Simulation summary

MgSc3In2, (110) film, about 8 Å thick, with Ga for the outermost In
functional: r2SCAN
E_vac − EF: 3.82 eV

ZnPS3 [P-1], sheet, 2 layers
functional: r²SCAN+D3(BJ)
remark: doubtful
directional harmonic mean hole mass ⟨1/mh*⟩⁻¹: 1.255 mₑ

Al2MoZr3N2 [P3m1]
functional: HSE06
electronic density of states near the Fermi level (within about 0.4 eV): 0.338 states/eV per atom

Ta2ZrSiC4 [P3m1], point defect Hf_Zr, sublattice concentration 1/4
functional: HSE06
energy of substitution: -0.08 eV

Pd5CdP [P4/mmm], S substituting for P, 1 in 4
functional: r²SCAN+SOC
energy of substitution: 1.00 eV

SnAuPd3(001) surface [C2/c], t_film = 6.9 Å
functional: OFR2
electronic density of states near the Fermi level (within about 0.2 eV): 0.494 states/eV per atom

CoRh4V4(001) surface [I4/mmm], t_film = 5.5 Å
functional: PBEsol
net magnetic moment μ: 0.21 μ_B/atom

SnRuLi2O6(100) surface [Pnn2], t_film = 9.8 Å
functional: PBEsol+DMFT
largest paramagnetic-state d-shell local moment at long times: 2.336 μB
maximum instantaneous local moment of a d shell: 2.661 μB

Co2Fe3(110) surface [P4/mmm], t_film = 7.9 Å
functional: HSE06
E_vac − EF: 4.80 eV

Sr2H2BrI [P4mm]
functional: HSE06
lattice parameter along the a axis: 4.237 Å
c: 8.250 Å

yttrium(III) selenide(001) surface [Fddd], t_film = 18.1 Å
functional: HSE06
calculated direct band gap: 2.428 eV

VNbSb4(010) surface [Cm], t_film = 7.2 Å
functional: HSE06
E_vac − EF: 4.56 eV